{"formula": "dicobalt hexacarbonyl tert-butylacetylene adsorbed on bare bixbyite In2O3(111)", "case": "coverage 0.56 per nm², reacted: 2 of its C on 1 O, 1 of its Co on 1 O, 2 of its O on 1 In, rearranged, and in the adsorbate 2 Co-C bonds opened and 1 C-C, 1 Co-O and 1 Co-C bonds formed, and in the surface 3 In-O bonds opened", "xc": "rev-vdW-DF2//r2SCAN+rVV10", "remark": "not checked against measurements; electrons probably enter the slab's conduction band, so it's sensitive to the cell and method; other products may be lower", "reactive adsorption energy relative to the gas-phase molecule (negative = exothermic) [eV]": -2.76}
{"formula": "In(acac)3 on an unpassivated Cu(111) surface", "case": "coverage 0.67 per nm², reacted: split into InC10H14O4 (on Cu) and C5H7O2 (on Cu), 2 In-O bonds opened", "xc": "rev-vdW-DF2", "remark": "the same calculation in r2SCAN+rVV10 missed its lab check; other products may be lower", "reactive adsorption energy relative to the gas-phase molecule (negative = exothermic) [eV]": -1.86}
{"formula": "SiH3(NiPr2) over Mo(110) half covered by a (2×1) O adlayer in threefold hollows", "case": "coverage 0.89 per nm², reacted: split into SiC6H16N (on O) and H (on Mo), 1 Si-H bond opened", "xc": "r2SCAN+rVV10", "remark": "not checked against measurements; other products may be lower", "reactive adsorption energy relative to the gas-phase molecule (negative = exothermic) [eV]": -2.20}
{"formula": "DMATMS adsorbed on the bare Ti(0001) surface", "case": "coverage 0.84 per nm², reacted: split into SiC5H14N (on Ti) and H (on Ti), 1 C-H bond opened", "xc": "rev-vdW-DF2", "remark": "the same calculation in r2SCAN+rVV10 missed its lab check; the program warned about an electronic state; other products may be lower", "reactive adsorption energy relative to the gas-phase molecule (negative = exothermic) [eV]": -2.73}
{"formula": "N2O on θ-TaN(0001) with a full NH layer in place of the next N layer", "case": "coverage 1.12 per nm², reacted: split into N2 (unbound) and O (on Ta), 1 N-O bond opened", "xc": "vdW-DF2", "remark": "not checked against measurements; an idealized termination; other products may be lower", "reactive adsorption energy relative to the gas-phase molecule (negative = exothermic) [eV]": -4.26}
{"formula": "SiH2Cl2 adsorbed on bare CoSi2(111), ending in a Si-Co-Si trilayer", "case": "coverage 0.91 per nm², reacted: split into SiH2Cl (on Co and Si) and Cl (on Co and Si), 1 Si-Cl bond opened", "xc": "vdW-DF2", "remark": "not checked against measurements; other products may be lower", "reactive adsorption energy relative to the gas-phase molecule (negative = exothermic) [eV]": -0.03}
{"formula": "HBr/r-SnO2(110) (clean)", "case": "coverage 0.78 per nm², reacted: split into Br (on Sn) and H (on O), 1 Br-H bond opened", "xc": "RPBE-D3//r2SCAN+rVV10", "remark": "not checked against measurements; depends on the slab's thickness", "reactive adsorption energy relative to the gas-phase molecule (negative = exothermic) [eV]": -2.19}
{"formula": "hexafluoroacetylacetone (enol) adsorbed on hydroxylated bixbyite Y2O3(111), with 3.1 bridging OH per nm²", "case": "coverage 0.52 per nm², reacted: split into C5HO2F6 (on Y) and H (on O), 1 O-H bond opened", "xc": "rev-vdW-DF2//r2SCAN+rVV10", "remark": "not checked against measurements; other products may be lower", "reactive adsorption energy relative to the gas-phase molecule (negative = exothermic) [eV]": -2.66}
{"formula": "O3 on clean Ge(100)-p(2×2) with buckled dimers", "case": "coverage 0.78 per nm², reacted: split into O (on Ge) and O2 (on Ge), 1 O-O bond opened", "xc": "r2SCAN+rVV10", "remark": "this method missed its lab check; other products may be lower", "reactive adsorption energy relative to the gas-phase molecule (negative = exothermic) [eV]": -6.45}
{"formula": "SiBr4 on clean Si(100)-p(2×2) with buckled dimers", "case": "coverage 0.85 per nm², reacted: split into SiBr3 (on Si) and Br (on Si), 1 Br-Si bond opened", "xc": "ωB97M-V//r2SCAN+rVV10", "remark": "the same calculation in r2SCAN+rVV10 missed its lab check; other products may be lower", "reactive adsorption energy relative to the gas-phase molecule (negative = exothermic) [eV]": -3.09}
{"formula": "WCl6 adsorbed on bare Co(0001)", "case": "coverage 1.19 per nm², reacted: split into WCl4 (on Co) and 2 × Cl (on Co), 2 W-Cl bonds opened", "xc": "vdW-DF2", "remark": "the same calculation in r2SCAN+rVV10 missed its lab check; other products may be lower", "reactive adsorption energy relative to the gas-phase molecule (negative = exothermic) [eV]": -3.46}
{"formula": "adsorbed CO2 on TMS-capped α-cristobalite SiO2(101), 2.4 O-TMS/nm² and 2.4 OH/nm²", "case": "coverage 0.61 per nm², reacted: C2H3O2 (with CH3 from the surface, on Si)", "xc": "HSE06-D3//r2SCAN+rVV10", "remark": "not checked against measurements; one of several forms of this termination; other products may be lower", "reactive adsorption energy relative to the gas-phase molecule (negative = exothermic) [eV]": -1.10}
{"formula": "HfCp(NMe2)3 adsorbed on hydroxylated monoclinic ZrO2(-111), with 4.5 bridging OH per nm²", "case": "coverage 0.75 per nm², reacted: HfC11H24N3 (with H from the surface, on O)", "xc": "r2SCAN+rVV10", "remark": "not checked against measurements; other products may be lower", "reactive adsorption energy relative to the gas-phase molecule (negative = exothermic) [eV]": -1.97}
{"formula": "F2 adsorbed on the clean C54 TiSi2(001) surface", "case": "coverage 0.64 per nm², reacted: split into 2 × F (on Ti), 1 F-F bond opened", "xc": "optB88-vdW", "remark": "not checked against measurements; the thin slab distorts; the surface is metastable, as it has a lower form", "reactive adsorption energy relative to the gas-phase molecule (negative = exothermic) [eV]": -9.41}
{"formula": "CF3 adsorbed on bare NiAl(110)", "case": "coverage 1.08 per nm², reacted: split into CF2 (on Ni) and F (on Al), 1 C-F bond opened", "xc": "vdW-DF2", "remark": "the same calculation in r2SCAN+rVV10 missed its lab check; other products may be lower", "reactive adsorption energy relative to the gas-phase molecule (negative = exothermic) [eV]": -2.59}
{"formula": "PH3 adsorbed on bare NiSi(010), in the setting Pnma, whose b is the shortest axis", "case": "coverage 0.89 per nm², reacted: split into PH2 (on Si) and H (on Si), 1 P-H bond opened", "xc": "RPBE", "remark": "not checked against measurements; the thin slab distorts; the surface is metastable, as it has a lower form; other products may be lower", "reactive adsorption energy relative to the gas-phase molecule (negative = exothermic) [eV]": -1.14}
{"formula": "dicobalt hexacarbonyl tert-butylacetylene adsorbed on bare AlN(10-10)", "case": "coverage 0.59 per nm², reacted: 2 of its C on 1 N, 4 of its O on 1 Al, 1 of its Co on 1 Al, rearranged, and in the adsorbate 1 C-C and 1 Co-C bonds formed", "xc": "RPBE-D3//r2SCAN+rVV10", "remark": "not checked against measurements; other products may be lower", "reactive adsorption energy relative to the gas-phase molecule (negative = exothermic) [eV]": -5.08}
{"formula": "CF2 on Si0.5Ge0.5(100) where every dimer has OH on its Si atom and H on its Ge atom, these alternating sides along the row", "case": "coverage 0.82 per nm², reacted: its C on 1 Ge and 1 Si, inserted into a surface bond, and in the surface 1 Ge-Si bond opened", "xc": "ωB97M-V//r2SCAN+rVV10", "remark": "not checked against measurements; one random arrangement of the alloy; other products may be lower", "reactive adsorption energy relative to the gas-phase molecule (negative = exothermic) [eV]": -2.44}
{"formula": "XeF2/α-Al2O3(0001) adsorption system, bare surface", "case": "coverage 0.73 per nm², reacted: split into Xe (on Al) and 2 × F (on Al), 2 Xe-F bonds opened", "xc": "HSE06-D3//r2SCAN+rVV10", "remark": "not checked against measurements; other products may be lower", "reactive adsorption energy relative to the gas-phase molecule (negative = exothermic) [eV]": -3.32}
{"formula": "SiBr4 adsorption complex on clean Ru(0001)", "case": "coverage 0.99 per nm², reacted: split into SiBr (on Ru) and 3 × Br (on Ru), 3 Br-Si bonds opened", "xc": "rev-vdW-DF2", "remark": "the same calculation in r2SCAN+rVV10 missed its lab check; other products may be lower", "reactive adsorption energy relative to the gas-phase molecule (negative = exothermic) [eV]": -5.88}
{"formula": "AlHMe2 adsorbed on bare RuAl(110)", "case": "coverage 1.00 per nm², reacted: split into AlC2H6 (on Ru) and H (on Ru), 1 Al-H bond opened", "xc": "r2SCAN+rVV10", "remark": "this method missed its lab check; counts from the monomer, though the vapour can be largely dimers; other products may be lower", "reactive adsorption energy relative to the gas-phase molecule (negative = exothermic) [eV]": -3.36}
{"formula": "ruthenocene (RuCp2) on the adsorbate-free Ir(111) surface", "case": "coverage 0.98 per nm², reacted: split into RuC10H8 (on Ir) and 2 × H (on Ir), 2 C-H bonds opened", "xc": "r2SCAN+rVV10", "remark": "this method missed its lab check; other products may be lower", "reactive adsorption energy relative to the gas-phase molecule (negative = exothermic) [eV]": -2.68}
{"formula": "HCl adsorbed on amorphous Ta2O5 with 4.7 OH per nm²", "case": "coverage 0.79 per nm², reacted: split into Cl (on Ta) and H (on O), 1 Cl-H bond opened", "xc": "RPBE-D3//r2SCAN+rVV10", "remark": "not checked against measurements; one small patch, and a learned potential made the glass; the surface is metastable, as it has a lower form; other products may be lower", "reactive adsorption energy relative to the gas-phase molecule (negative = exothermic) [eV]": -1.26}
{"formula": "HBr adsorbed on amorphous Si2N2O with 1.7 NH2, 3.4 OH and 3.4 NH per nm²", "case": "coverage 0.85 per nm², reacted: split into Br (unbound) and H (on N), 1 Br-H bond opened", "xc": "RPBE-D3//r2SCAN+rVV10", "remark": "not checked against measurements; one small patch, and a learned potential made the glass; the surface is metastable, as it has a lower form; other products may be lower", "reactive adsorption energy relative to the gas-phase molecule (negative = exothermic) [eV]": -1.14}